crystal & system & functional & remark & core-level C 1s binding energy (from the vacuum level of the adsorbate-free surface, calibrated to one measured line) [eV] \\
\hline
amorphous SiO2 with 4.1 F per nm² & C atom (bonded to 3 H and N; C-N 1.49 Å) of intact adsorbed Hf(NEtMe)4, coverage 0.69 per nm² & HSE06 ΔSCF on r²SCAN+rVV10 geometries & its lab check passed, but had no case like this; one small patch, and a learned potential made the glass; the surface is metastable, as it has a lower form & 291.59 \\
fluorinated monoclinic HfO2(001), with 7.6 bridging F per nm² & C atom (bonded to 3 H and Si; one of 2 alike) of intact adsorbed SiMe2(NMe2)2, coverage 0.95 per nm² & PBEsol ΔSCF on r²SCAN+rVV10 geometries & its lab check passed, but had no case like this; one of several forms of this termination; the surface is metastable, as it has a lower form & 289.96 \\